[r2SCAN+D3(BJ)] antimony trisulfide in P-1, triclinic, Si replacing Sb (Si_Sb) (site 3 of 4), 1 in 16: computed largest eigenvalue gap in the neighborhood of the Fermi level = 1.320 eV, computed HOMO-LUMO gap = 1.320 eV; vs experiment: undoped Sb2S3 (orthorhombic, Pnma): band gap = 1.72 eV (298 K, direct)
[TASK] ordered GeS0.375Se0.625 in P1, triclinic, neutral O interstitial (O_i), 32-atom cell: computed largest eigenvalue gap in the neighborhood of the Fermi level = 1.686 eV, computed HOMO-LUMO gap = 1.686 eV
[DFT-HSE06] Ca5VO6 in C2/m (remark: not the ground state): computed largest eigenvalue gap in the neighborhood of the Fermi level = 2.767 eV, computed HOMO-LUMO gap = 2.767 eV, max. atomic spin moment m_s = 2.465 Bohr magnetons
[HISS] Ba2ZnO2Cl2 in C2/m, monoclinic, Cd replacing Zn (Cd_Zn), 1 in 6: computed largest eigenvalue gap in the neighborhood of the Fermi level = 6.173 eV, computed HOMO-LUMO gap = 6.173 eV